First-principles data

When RbIrS2 (R-3m) is calculated with PET-MAD-S 1.6 (machine-learned potential), the shear modulus (Hill average) is 41.93 GPa, the Young's modulus (Hill average) is 105.7 GPa, the elastic constant C11 is 163.8 GPa, the elastic constant C12 is 48.18 GPa, the elastic constant C13 is 43.65 GPa and the elastic constant C33 is 91.30 GPa.
When trigonal BaSrAl$_2$Ga$_2$O$_8$ (P$\bar{3}$, #147) is calculated with MACE-MPA-0 (machine-learned potential), the shear modulus (Hill average) is 42.26 GPa, the Young's modulus (Hill average) is 109.7 GPa, the highest zone-centre vibration of the computed cell is 864.4 cm⁻¹, the Poisson's ratio (Hill average) is 0.298, the longitudinal speed of sound in a polycrystal is 5.745 km/s and the transverse speed of sound in a polycrystal is 3.084 km/s.
When In3AlAs3Sb (R3m) is calculated with vdW-DF2, the shear modulus (Hill average) is 20.30 GPa, the Young's modulus (Hill average) is 51.52 GPa, the elastic constant C11 is 65.84 GPa, the elastic constant C12 is 24.63 GPa, the elastic constant C13 is 19.77 GPa and the elastic constant C33 is 74.90 GPa.
When rhombohedral CuInAl$_3$GaSe$_8$ (R3m, #160) is calculated with DFT-PBEsol, the shear modulus (Hill average) is 28.17 GPa, the Young's modulus (Hill average) is 74.79 GPa, the elastic constant C11 is 123.8 GPa, the elastic constant C12 is 51.60 GPa, the elastic constant C13 is 41.47 GPa and the elastic constant C33 is 134.3 GPa.
When TiV3C2N2 (I4/mmm) is calculated with PET-MAD-S 1.6 (machine-learned potential), the shear modulus (Hill average) is 134.2 GPa, the Young's modulus (Hill average) is 341.5 GPa, the elastic constant C11 is 550.6 GPa, the elastic constant C12 is 101.5 GPa, the elastic constant C13 is 104.5 GPa and the elastic constant C33 is 530.3 GPa.
We ran PET-MAD-S 1.6 (machine-learned potential) on tetragonal La$_4$Rh$_4$PbSi$_3$ (I4mm, #107) and found that its shear modulus (Hill average) is 28.42 GPa, its Young's modulus (Hill average) is 72.36 GPa, its elastic constant C11 is 102.0 GPa, its elastic constant C12 is 41.47 GPa, its elastic constant C13 is 37.50 GPa and its elastic constant C33 is 59.89 GPa.
When Ga3AlBSb5 (Imm2) is calculated with DFT-r2SCAN, the shear modulus (Hill average) is 38.06 GPa, the Young's modulus (Hill average) is 94.27 GPa, the Poisson's ratio (Hill average) is 0.238, the Vickers hardness (empirical estimate) is 5.747 GPa, the longitudinal speed of sound in a polycrystal is 4.566 km/s and the transverse speed of sound in a polycrystal is 2.676 km/s.
When BeMn3Se4 (R3m) is calculated with PET-OMat-S (machine-learned potential) (remark: not the ground state), the shear modulus (Hill average) is 16.17 GPa, the Young's modulus (Hill average) is 43.63 GPa, the elastic constant C11 is 67.52 GPa, the elastic constant C12 is 31.24 GPa, the elastic constant C13 is 36.67 GPa and the elastic constant C33 is 97.29 GPa.
We ran DFT-PBEsol on Sr4MgAsP7 (Cm) and found that its shear modulus (Hill average) is 31.63 GPa, its Young's modulus (Hill average) is 78.37 GPa, its highest zone-centre vibration of the computed cell is 474.8 cm⁻¹, its energy of mixing from Sr5AsP7 and Mg5AsP7 in the Cm structure is 8.096 meV/atom, its Poisson's ratio (Hill average) is 0.239 and its longitudinal speed of sound in a polycrystal is 5.130 km/s.
When cubic Li$_4$Mg$_3$ZnAs$_4$ (P$\bar{4}$3m, #215) is calculated with PET-MAD-S 1.6 (machine-learned potential), the shear modulus (Hill average) is 41.99 GPa, the Young's modulus (Hill average) is 99.10 GPa, the highest zone-centre vibration of the computed cell is 412.9 cm⁻¹, the energy of mixing from LiMgAs and LiZnAs in the F-43m structure is 9.790 meV/atom, the Poisson's ratio (Hill average) is 0.180 and the longitudinal speed of sound in a polycrystal is 5.617 km/s.
We ran MACE-MPA-0 (machine-learned potential) on BaCdIn3 (I-4m2) and found that its shear modulus (Hill average) is 13.19 GPa, its Young's modulus (Hill average) is 34.88 GPa, its elastic constant C11 is 47.92 GPa, its elastic constant C12 is 18.89 GPa, its elastic constant C13 is 27.33 GPa and its elastic constant C33 is 53.96 GPa.
When rhombohedral lithium hexachlorohafnate (R$\bar{3}$, #148) is calculated with PET-OMat-S+D3(BJ) (machine-learned potential), the shear modulus (Hill average) is 12.48 GPa, the Young's modulus (Hill average) is 30.75 GPa, the elastic constant C11 is 52.13 GPa, the elastic constant C12 is 14.22 GPa, the elastic constant C13 is 5.15 GPa and the elastic constant C33 is 28.67 GPa.
We ran SevenNet-l3i5 (machine-learned potential) on tetragonal Rb$_3$O$_4$F (I4/mmm, #139) and found that its shear modulus (Hill average) is 10.77 GPa, its Young's modulus (Hill average) is 27.27 GPa, its elastic constant C11 is 36.94 GPa, its elastic constant C12 is 16.84 GPa, its elastic constant C13 is 8.21 GPa and its elastic constant C33 is 35.59 GPa.
When BaHgPH (P4/nmm) is calculated with PET-MAD-S 1.6 (machine-learned potential), the shear modulus (Hill average) is 19.28 GPa, the Young's modulus (Hill average) is 49.16 GPa, the elastic constant C11 is 80.30 GPa, the elastic constant C12 is 29.91 GPa, the elastic constant C13 is 28.51 GPa and the elastic constant C33 is 32.61 GPa.
We ran PET-OMat-S (machine-learned potential) on orthorhombic MoIr$_5$ (Cmmm, #65) and found that its shear modulus (Hill average) is 197.3 GPa, its Young's modulus (Hill average) is 492.7 GPa, its Poisson's ratio (Hill average) is 0.248, its longitudinal speed of sound in a polycrystal is 5.432 km/s, its transverse speed of sound in a polycrystal is 3.142 km/s and its elastic Debye temperature is 424.5 K.
We ran DFT-PBEsol on trigonal VInBiF$_6$ (P3, #143) and found that its shear modulus (Hill average) is 8.37 GPa, its Young's modulus (Hill average) is 21.41 GPa, its elastic constant C11 is 52.09 GPa, its elastic constant C12 is 33.94 GPa, its elastic constant C13 is 8.10 GPa and its elastic constant C33 is 8.68 GPa.
We ran SevenNet-0+D3(BJ) (machine-learned potential) on trigonal CsRbAg$_2$Te$_2$ (P$\bar{3}$m1, #164) and found that its shear modulus (Hill average) is 10.80 GPa, its Young's modulus (Hill average) is 27.68 GPa, its elastic constant C11 is 56.17 GPa, its elastic constant C12 is 33.11 GPa, its elastic constant C13 is 7.95 GPa and its elastic constant C33 is 19.43 GPa.
We ran MACE-MPA-0 (machine-learned potential) on monoclinic Sr$_3$CaSiGeO$_8$ (C2, #5) and found that its shear modulus (Hill average) is 33.23 GPa, its Young's modulus (Hill average) is 87.57 GPa, its highest zone-centre vibration of the computed cell is 851.7 cm⁻¹, its energy of mixing from Sr4SiGeO8 and Ca4SiGeO8 in the F222 structure is 9.742 meV/atom, its Poisson's ratio (Hill average) is 0.318 and its longitudinal speed of sound in a polycrystal is 5.555 km/s.
We ran PET-OMat-S+D3(BJ) (machine-learned potential) on trigonal RbHgInBr$_6$ (P312, #149) and found that its shear modulus (Hill average) is 3.50 GPa, its Young's modulus (Hill average) is 9.69 GPa, its elastic constant C11 is 29.93 GPa, its elastic constant C12 is 18.62 GPa, its elastic constant C13 is 10.96 GPa and its elastic constant C33 is 10.78 GPa.
When rhombohedral calcium fluosilicate (R$\bar{3}$, #148) is calculated with PET-MAD-S 1.6 (machine-learned potential), the shear modulus (Hill average) is 19.75 GPa, the Young's modulus (Hill average) is 39.92 GPa, the elastic constant C11 is 38.13 GPa, the elastic constant C12 is -16.16 GPa, the elastic constant C13 is 12.81 GPa and the elastic constant C33 is 51.47 GPa.
When monoclinic lead(II) titanate (P2$_1$/m, #11) is calculated with DFT-r2SCAN, the shear modulus (Hill average) is 35.05 GPa, the Young's modulus (Hill average) is 86.39 GPa, the Poisson's ratio (Hill average) is 0.232, the longitudinal speed of sound in a polycrystal is 3.912 km/s and the transverse speed of sound in a polycrystal is 2.310 km/s. Experimentally, PbTiO3 (P4mm) has a Young's modulus of 81 GPa (298 K). Experimentally, PbTiO3 (phase not stated) has a Poisson's ratio of 0.2 (approximate, ceramic with PbTiO3 main phase).
We ran SevenNet-l3i5 (machine-learned potential) on monoclinic Na$_4$AuIBrCl (P2/m, #10) and found that its shear modulus (Hill average) is 8.67 GPa, its Young's modulus (Hill average) is 22.23 GPa, its highest zone-centre vibration of the computed cell is 176.7 cm⁻¹, its Poisson's ratio (Hill average) is 0.282, its longitudinal speed of sound in a polycrystal is 2.707 km/s and its transverse speed of sound in a polycrystal is 1.490 km/s.
When tetragonal NbCu$_2$Al$_3$ (P4/mmm, #123) is calculated with PET-OMAD-S (machine-learned potential), the shear modulus (Hill average) is 42.92 GPa, the Young's modulus (Hill average) is 115.5 GPa, the elastic constant C11 is 186.1 GPa, the elastic constant C12 is 79.88 GPa, the elastic constant C13 is 116.3 GPa and the elastic constant C33 is 132.2 GPa.
When trigonal BaSrAg$_2$P$_2$ (P$\bar{3}$m1, #164) is calculated with PET-MAD-S 1.6 (machine-learned potential), the shear modulus (Hill average) is 36.61 GPa, the Young's modulus (Hill average) is 90.13 GPa, the elastic constant C11 is 124.5 GPa, the elastic constant C12 is 34.95 GPa, the elastic constant C13 is 29.36 GPa and the elastic constant C33 is 79.21 GPa.
We ran DFT-PBEsol on monoclinic Cs$_2$Be$_2$BrCl$_5$ (Cm, #8) and found that its shear modulus (Hill average) is 5.29 GPa, its Young's modulus (Hill average) is 13.70 GPa, its highest zone-centre vibration of the computed cell is 624.1 cm⁻¹, its energy of mixing from CsBeCl3 and CsBeBr3 in the C2/m structure is 4.350 meV/atom, its Poisson's ratio (Hill average) is 0.295 and its longitudinal speed of sound in a polycrystal is 2.410 km/s.
We ran MACE-MPA-0 (machine-learned potential) on Sc3HfAl8 (P3m1) and found that its shear modulus (Hill average) is 71.46 GPa, its Young's modulus (Hill average) is 175.4 GPa, its elastic constant C11 is 207.4 GPa, its elastic constant C12 is 54.35 GPa, its elastic constant C13 is 63.28 GPa and its elastic constant C33 is 189.6 GPa.
We ran PET-OMat-S (machine-learned potential) on Fe4Ga3 (I4/mmm) and found that its shear modulus (Hill average) is 48.68 GPa, its Young's modulus (Hill average) is 127.8 GPa, its elastic constant C11 is 138.2 GPa, its elastic constant C12 is 98.87 GPa, its elastic constant C13 is 95.24 GPa and its elastic constant C33 is 173.8 GPa.
We ran SevenNet-l3i5 (machine-learned potential) on MgRh2CuB (P4/mmm, no. 123) and found that its shear modulus (Hill average) is 52.40 GPa, its Young's modulus (Hill average) is 142.0 GPa, its elastic constant C11 is 302.2 GPa, its elastic constant C12 is 126.5 GPa, its elastic constant C13 is 81.10 GPa and its elastic constant C33 is 293.6 GPa.
We ran PET-MAD-S 1.6 (machine-learned potential) on Pt5Pd3 (R-3m) and found that its shear modulus (Hill average) is 38.82 GPa, its Young's modulus (Hill average) is 109.4 GPa, its elastic constant C11 is 269.0 GPa, its elastic constant C12 is 172.1 GPa, its elastic constant C13 is 161.9 GPa and its elastic constant C33 is 269.7 GPa.
When W2VSi2C5 (P3m1) is calculated with PET-MAD-S 1.6 (machine-learned potential), the shear modulus (Hill average) is 92.63 GPa, the Young's modulus (Hill average) is 245.0 GPa, the elastic constant C11 is 356.8 GPa, the elastic constant C12 is 140.4 GPa, the elastic constant C13 is 156.0 GPa and the elastic constant C33 is 475.7 GPa.
When Bi4Se4IBr3 (Cm) is calculated with PET-OMat-S+D3(BJ) (machine-learned potential), the shear modulus (Hill average) is 9.24 GPa, the Young's modulus (Hill average) is 23.96 GPa, the highest zone-centre vibration of the computed cell is 179.2 cm⁻¹, the energy of mixing from BiSeI and BiSeBr in the P21/m structure is 1.444 meV/atom and the Poisson's ratio (Hill average) is 0.296.
When orthorhombic Cu$_3$RhAl$_4$ (Cmmm, #65) is calculated with PET-OMat-S (machine-learned potential), the shear modulus (Hill average) is 45.77 GPa, the Young's modulus (Hill average) is 123.2 GPa, the Poisson's ratio (Hill average) is 0.346, the longitudinal speed of sound in a polycrystal is 5.577 km/s, the transverse speed of sound in a polycrystal is 2.704 km/s and the elastic Debye temperature is 381.7 K.